DFT results

crystal & symmetry & system & functional & remark & result \\
\hline
rhombohedral B6 Ba2 Ni1 O12 & R-3, no. 148 & - & rev-vdW-DF2 & doubtful & electron band mass 5.36 m_e \\
orthorhombic Ag2 Co2 O7 Si2 & Ama2, no. 40 & - & r²SCAN & - & calculated lowest unoccupied minus highest occupied band energy on the Brillouin-zone sampling grid (can exceed the band gap, 0 if smaller than 0.1 eV) 1.07 eV \\
orthorhombic B2 Fe1 Ni1 & Pmn2₁, no. 31 & +1% isotropic strain within the (001) plane & GGA-PBEsol & - & mean atomic volume 7.8 A^3/atom \\
rhombohedral ordered RuGe₀.₂₅Si₀.₇₅ & R3, no. 146 & - & PET-OMat-S (machine-learned potential) & - & elastic stiffness c44 74.77 GPa \\